Compound  System  Functional  Result
single gas-phase pair of neutral V and Ga atoms  lowest unrestricted SCF solution located  scalar-relativistic r2SCAN  mean-square total spin ⟨S²⟩ at a distance of 1.2 Å 2.14; mean-square total spin ⟨S²⟩ at a distance of 1.3 Å 2.16; mean-square total spin ⟨S²⟩ at a distance of 1.4 Å 2.08; mean-square total spin ⟨S²⟩ at a distance of 1.5 Å 2.12; mean-square total spin ⟨S²⟩ at a distance of 1.6 Å 12; mean-square total spin ⟨S²⟩ at a distance of 1.8 Å 12
single gas-phase pair of neutral Cu and Cd atoms  lowest unrestricted SCF solution located  scalar-relativistic r2SCAN  mean-square total spin ⟨S²⟩ at a distance of 1.3 Å 0.76; mean-square total spin ⟨S²⟩ at a distance of 1.4 Å 0.76; mean-square total spin ⟨S²⟩ at a distance of 1.5 Å 0.76; mean-square total spin ⟨S²⟩ at a distance of 1.6 Å 0.76; mean-square total spin ⟨S²⟩ at a distance of 1.8 Å 0.77; mean-square total spin ⟨S²⟩ at a distance of 2 Å 0.77
single gas-phase pair of neutral Ar and Tc atoms  lowest unrestricted SCF solution located  scalar-relativistic r2SCAN  mean-square total spin ⟨S²⟩ at a distance of 2 Å 8.77; mean-square total spin ⟨S²⟩ at a distance of 2.2 Å 8.77; mean-square total spin ⟨S²⟩ at a distance of 2.4 Å 8.77; mean-square total spin ⟨S²⟩ at a distance of 2.6 Å 8.77; mean-square total spin ⟨S²⟩ at a distance of 2.8 Å 8.76; mean-square total spin ⟨S²⟩ at a distance of 3 Å 8.76
single gas-phase pair of neutral Cr and Ge atoms  lowest unrestricted SCF solution located  scalar-relativistic r2SCAN  mean-square total spin ⟨S²⟩ at a distance of 0.25 Å 0.00; mean-square total spin ⟨S²⟩ at a distance of 0.3 Å 0.00; mean-square total spin ⟨S²⟩ at a distance of 0.35 Å 0.00; mean-square total spin ⟨S²⟩ at a distance of 0.4 Å 0.00; mean-square total spin ⟨S²⟩ at a distance of 0.45 Å 0.00; mean-square total spin ⟨S²⟩ at a distance of 0.5 Å 0.00
single gas-phase pair of neutral Ne and Se atoms  lowest unrestricted SCF solution located  scalar-relativistic r2SCAN  mean-square total spin ⟨S²⟩ at a distance of 1 Å 0.00; mean-square total spin ⟨S²⟩ at a distance of 1.1 Å 0.00; mean-square total spin ⟨S²⟩ at a distance of 1.2 Å 0.00; mean-square total spin ⟨S²⟩ at a distance of 1.3 Å 0.00; mean-square total spin ⟨S²⟩ at a distance of 1.4 Å 0.00; mean-square total spin ⟨S²⟩ at a distance of 1.5 Å 0.00
an isolated pair of neutral Mn and Sb atoms  lowest electronic state found, spin-unrestricted  scalar-relativistic r2SCAN  mean-square total spin ⟨S²⟩ at a distance of 2.2 Å 6.84; mean-square total spin ⟨S²⟩ at a distance of 2.4 Å 7.02
single gas-phase pair of neutral Si and Pb atoms  lowest unrestricted SCF solution located  scalar-relativistic r2SCAN  mean-square total spin ⟨S²⟩ at a distance of 1.2 Å 0.00; mean-square total spin ⟨S²⟩ at a distance of 1.3 Å 0.00; mean-square total spin ⟨S²⟩ at a distance of 1.4 Å 0.00; mean-square total spin ⟨S²⟩ at a distance of 1.5 Å 0.00; mean-square total spin ⟨S²⟩ at a distance of 1.6 Å 0.00; mean-square total spin ⟨S²⟩ at a distance of 1.8 Å 0.00
single gas-phase pair of neutral Co and La atoms  lowest unrestricted SCF solution located  scalar-relativistic r2SCAN  mean-square total spin ⟨S²⟩ at a distance of 0.7 Å 2.01; mean-square total spin ⟨S²⟩ at a distance of 0.8 Å 0.07; mean-square total spin ⟨S²⟩ at a distance of 0.9 Å 0.00; mean-square total spin ⟨S²⟩ at a distance of 1 Å 0.00; mean-square total spin ⟨S²⟩ at a distance of 1.1 Å 0.00; mean-square total spin ⟨S²⟩ at a distance of 1.2 Å 0.00
an isolated pair of neutral Mn and Au atoms  lowest electronic state found, spin-unrestricted  scalar-relativistic r2SCAN  mean-square total spin ⟨S²⟩ at a distance of 0.3 Å 0.00; mean-square total spin ⟨S²⟩ at a distance of 0.35 Å 0.00; mean-square total spin ⟨S²⟩ at a distance of 0.4 Å 0.00; mean-square total spin ⟨S²⟩ at a distance of 0.45 Å 0.00; mean-square total spin ⟨S²⟩ at a distance of 0.5 Å 2.01; mean-square total spin ⟨S²⟩ at a distance of 0.6 Å 2.33
single gas-phase pair of neutral C and Cs atoms  lowest unrestricted SCF solution located  scalar-relativistic r2SCAN  mean-square total spin ⟨S²⟩ at a distance of 1.6 Å 0.76; mean-square total spin ⟨S²⟩ at a distance of 1.8 Å 0.76; mean-square total spin ⟨S²⟩ at a distance of 2 Å 3.76; mean-square total spin ⟨S²⟩ at a distance of 2.2 Å 3.76
single gas-phase pair of neutral Sr and Rh atoms  lowest unrestricted SCF solution located  scalar-relativistic r2SCAN  mean-square total spin ⟨S²⟩ at a distance of 1.3 Å 0.75; mean-square total spin ⟨S²⟩ at a distance of 1.4 Å 0.75; mean-square total spin ⟨S²⟩ at a distance of 1.5 Å 0.75; mean-square total spin ⟨S²⟩ at a distance of 1.6 Å 0.75; mean-square total spin ⟨S²⟩ at a distance of 1.8 Å 0.75; mean-square total spin ⟨S²⟩ at a distance of 2 Å 0.75
single gas-phase pair of neutral V and Ir atoms  lowest unrestricted SCF solution located  scalar-relativistic r2SCAN  mean-square total spin ⟨S²⟩ at a distance of 0.7 Å 2.04; mean-square total spin ⟨S²⟩ at a distance of 0.8 Å 2.03; mean-square total spin ⟨S²⟩ at a distance of 0.9 Å 2.03; mean-square total spin ⟨S²⟩ at a distance of 1 Å 2.04; mean-square total spin ⟨S²⟩ at a distance of 1.1 Å 2.04; mean-square total spin ⟨S²⟩ at a distance of 1.2 Å 2.02